Computed values

1. gaseous RuH(iPr-amd)(CO)2, name: dicarbonyl(N,N'-diisopropylacetamidinato)hydridoruthenium: ωB97X-D3(BJ) Ru partial atomic charge (Hirshfeld) 0.34 e, Hirshfeld partial charge on the terminal hydrogen bound to the central ruthenium -0.05 e, Hirshfeld partial charge of the N,N'-diisopropylacetamidinate (amd) ligand -0.14 e, q_Hirshfeld per CO ligand -0.08 e